Calculated properties

When trigonal Hf$_2$Si$_3$C$_5$ in P3m1 is calculated with PET-OMat-S (machine-learned potential), the E$_{form}$ is -0.12 eV/atom.